First-principles data

1. WMoSi4 (tungsten molybdenum silicide), (100)-oriented film, about 8 Å thick ({001} on the underlying tetragonal axes), with As for the outermost Si: optB86b-vdW calculated band gap 0.0 eV